Simulation summary

compound	space group	case	measured	functional	result
Mg4Zn3O7	R-3m	R-3m order with 14% unlike pairs	-	r2SCAN	lattice parameter a 2.991 angstrom; lattice parameter c 51.34 angstrom; mass density 5.075 g cm⁻³; ⟨d_NN⟩ 2.111 angstrom
FeCoPtNi	P2/m	-	-	PBEsol	lattice parameter a 4.343 angstrom; b 2.634 angstrom; lattice parameter c 4.401 angstrom; mass density 12.76 g cm⁻³; ⟨d_NN⟩ 2.539 angstrom; conventional unit cell angle β 107.7 degrees
LuCoGa5	P4/mmm	-	a = 4.146, c = 6.708 Å (HoCoGa5 type)	PBEsol	lattice parameter a 4.121 angstrom; lattice parameter c 6.650 angstrom; mass density 8.566 g cm⁻³; ⟨d_NN⟩ 2.562 angstrom
HfI₂O	R3m	pressurized to 0.5 GPa	-	HSE06+D3	lattice parameter a 3.676 angstrom; lattice parameter c 24.08 angstrom; mass density 7.925 g cm⁻³; ⟨d_NN⟩ 2.598 angstrom; smallest first-neighbour distance of oxygen 2.122 angstrom; longest O bond length in the first coordination shell 2.122 angstrom